First-principles data

AgGa3 (Pm-3m) by r²SCAN → average partial charge on silver by Bader partitioning -0.18 e, average partial charge on gallium by Bader partitioning 0.06 e
ZnPtEr (Pnma) by r²SCAN → average partial charge on erbium by Bader partitioning 1.67 e, average partial charge on platinum by Bader partitioning -1.76 e, average partial charge on zinc by Bader partitioning 0.09 e
LiKI2Br6 (P1) by r2SCAN+rVV10 → average partial charge on potassium by Bader partitioning 0.86 e, average partial charge on lithium by Bader partitioning 0.91 e, average partial charge on iodine by Bader partitioning 0.52 e, average partial charge on bromine by Bader partitioning -0.47 e
Th2PuSe3 (P-3m1) by r2SCAN+rVV10 → average partial charge on thorium by Bader partitioning 1.71 e, average partial charge on plutonium by Bader partitioning 1.34 e, average partial charge on selenium by Bader partitioning -1.59 e
TaOSe (P2_1/c) by r2SCAN+rVV10 → average partial charge on tantalum by Bader partitioning 2.07 e, average partial charge on oxygen by Bader partitioning -1.28 e, average partial charge on selenium by Bader partitioning -0.79 e
In2BaSb4 (Pnma) by r2SCAN+rVV10 → average partial charge on barium by Bader partitioning 1.33 e, average partial charge on indium by Bader partitioning 0.49 e, average partial charge on antimony by Bader partitioning -0.58 e
Fe2NdBaO5 (P4/mmm) by r2SCAN+U → average partial charge on barium by Bader partitioning 1.57 e, average partial charge on neodymium by Bader partitioning 2.17 e, average partial charge on iron by Bader partitioning 1.59 e, average partial charge on oxygen by Bader partitioning -1.38 e
MnLaS3 (Pnma) by r²SCAN → average partial charge on lanthanum by Bader partitioning 1.92 e, average partial charge on manganese by Bader partitioning 1.33 e, average partial charge on sulfur by Bader partitioning -1.08 e
Cs2LiTaSe4 (Fddd) by r2SCAN+rVV10 → average partial charge on cesium by Bader partitioning 0.82 e, average partial charge on lithium by Bader partitioning 0.87 e, average partial charge on tantalum by Bader partitioning 1.80 e, average partial charge on selenium by Bader partitioning -1.08 e
CoBaF5 (C2/m) by r2SCAN+U → average partial charge on barium by Bader partitioning 1.75 e, average partial charge on cobalt by Bader partitioning 1.98 e, average partial charge on fluorine by Bader partitioning -0.75 e
CuF3 (copper(III) fluoride) (Im-3) by r²SCAN → average partial charge on copper by Bader partitioning 1.80 e, average partial charge on fluorine by Bader partitioning -0.60 e
Al3Sr5F19 (I4/m) by r²SCAN → average partial charge on strontium by Bader partitioning 1.75 e, average partial charge on aluminum by Bader partitioning 2.64 e, average partial charge on fluorine by Bader partitioning -0.88 e
Tutton salt Cs2Mn(SeO4)2·6H2O by r2SCAN+U → average partial charge on cesium by Bader partitioning 0.91 e, average partial charge on manganese by Bader partitioning 1.62 e, average partial charge on hydrogen by Bader partitioning 0.64 e, average partial charge on selenium by Bader partitioning 2.95 e, average partial charge on oxygen by Bader partitioning -1.21 e
Al2Rh2Sr (P4/nmm) by r²SCAN → average partial charge on strontium by Bader partitioning 1.38 e, average partial charge on rhodium by Bader partitioning -2.28 e, average partial charge on aluminum by Bader partitioning 1.60 e
CdNa3K3Cl8 (R-3m) by r2SCAN+rVV10 → average partial charge on potassium by Bader partitioning 0.85 e, average partial charge on sodium by Bader partitioning 0.88 e, average partial charge on cadmium by Bader partitioning 1.21 e, average partial charge on chlorine by Bader partitioning -0.80 e
Bi2InLiCs2 (Ibam) by r2SCAN+rVV10 → average partial charge on cesium by Bader partitioning 0.67 e, average partial charge on lithium by Bader partitioning 0.87 e, average partial charge on indium by Bader partitioning 0.31 e, average partial charge on bismuth by Bader partitioning -1.26 e
NbO2 (niobium dioxide) (P2/c) by r²SCAN → average partial charge on niobium by Bader partitioning 2.49 e, average partial charge on oxygen by Bader partitioning -1.25 e
Mo9Ta2 (C2/m) by r²SCAN → average partial charge on tantalum by Bader partitioning 0.60 e, average partial charge on molybdenum by Bader partitioning -0.13 e
Ag6Si2O7 (silver pyrosilicate) (P2_1) by r²SCAN → average partial charge on silver by Bader partitioning 0.61 e, average partial charge on silicon by Bader partitioning 3.30 e, average partial charge on oxygen by Bader partitioning -1.47 e
Sn3CoBa (I4mm) by r²SCAN → average partial charge on barium by Bader partitioning 1.19 e, average partial charge on cobalt by Bader partitioning -0.47 e, average partial charge on tin by Bader partitioning -0.24 e
Pt2Co3V3 (Pmmm) by r²SCAN → average partial charge on vanadium by Bader partitioning 1.05 e, average partial charge on cobalt by Bader partitioning -0.11 e, average partial charge on platinum by Bader partitioning -1.42 e
AuIrY2 (P4/mmm) by r²SCAN → average partial charge on yttrium by Bader partitioning 1.71 e, average partial charge on iridium by Bader partitioning -1.93 e, average partial charge on gold by Bader partitioning -1.50 e
ScZrCSe (P-3m1) by r²SCAN → average partial charge on scandium by Bader partitioning 1.72 e, average partial charge on zirconium by Bader partitioning 1.81 e, average partial charge on carbon by Bader partitioning -2.22 e, average partial charge on selenium by Bader partitioning -1.31 e
InPd8Mn2 (C2/m) by r²SCAN → average partial charge on manganese by Bader partitioning 0.91 e, average partial charge on palladium by Bader partitioning -0.33 e, average partial charge on indium by Bader partitioning 0.83 e